(100)-oriented TeO₃ surface in Pnna, top layer 2 O, then O, from the bulk band edges / r2SCAN / valence band maximum below the vacuum level: 10.19 eV
(101)-oriented MoGdO₄ surface in I4₁/amd, top layer Gd, then 2 O, from the bulk band edges / r²SCAN+U / valence band maximum below the vacuum level: 3.11 eV
MgAl2Te4 in I-4, (001) surface, ending in half a plane of Al over 2 Te, from the bulk band edges / HSE06 / valence band maximum below the vacuum level: 6.97 eV
(112)-oriented CdAg₂SiTe₄ surface in I-42m, top layer Te, then Ag₂CdSi, from the bulk band edges / r²SCAN+rVV10 / valence band maximum below the vacuum level: 5.83 eV
NaCa2IO6 in P21/c, (001) surface, ending in Ca over O, from the bulk band edges / r2SCAN / valence band maximum below the vacuum level: 4.82 eV
Tl3PO4 in P63, (11-20) surface, ending in Tl over Tl, from the bulk band edges / HSE06 / valence band maximum below the vacuum level: 5.47 eV
(100)-oriented ordered In₀.₂₅Al₀.₇₅Sb surface in P-43m, top layer Al (out of InAl), then 2 Sb, from the bulk band edges / HSE06 / valence band maximum below the vacuum level: 5.47 eV
MgCdS2 in P-4m2, (100) surface, ending in MgCdS2 over MgCdS2, from the bulk band edges / r2SCAN / valence band maximum below the vacuum level: 6.43 eV
(10-1)-oriented double perovskite TiMgLa₂O₆ surface, top layer O, then O and O, from the bulk band edges / r2SCAN / valence band maximum below the vacuum level: 6.31 eV
(0001)-oriented VCu₃Te₃Se surface in R3m, top layer 3 Cu, then Se, from the bulk band edges / r2SCAN / valence band maximum below the vacuum level: 5.43 eV
CuAlTeS in I212121, (011) surface, ending in S over Al, from the bulk band edges / HSE06 / valence band maximum below the vacuum level: 6.06 eV
(100)-oriented C₂₄H₃₂CuN₄O₆ surface in P-1, top layer H (out of CH₃), then H (out of CH₂), CH (out of CH₂), H, CO, CH₂ (out of CH₃) and H, from the bulk band edges / HSE06 / valence band maximum below the vacuum level: 6.08 eV